DFT results

crystal & space group & system & theory & result \\
\hline
KCuCl$_{2}$ & I$\bar{4}$2d & +1.5% biaxial strain parallel to (001) & MS1 & strain-induced change in total energy 1.355 meV per atom; mean in-plane stress (negative in compression) 0.715 GPa \\
WTi$_{2}$Pt & P4/mmm & - & PET-OMAD-S (machine-learned potential) & G$_{VRH}$ 70.60 GPa; Young's modulus (Voigt–Reuss–Hill average) 188.7 GPa; elastic modulus C$_{11}$ 285.6 GPa; elastic modulus C$_{12}$ 136.0 GPa; elastic modulus C$_{13}$ 159.7 GPa; elastic modulus C$_{33}$ 247.7 GPa \\